We ran rev-vdW-DF2 on WTiS3Se in P3m1 and found that its formation energy is -0.98 eV per atom.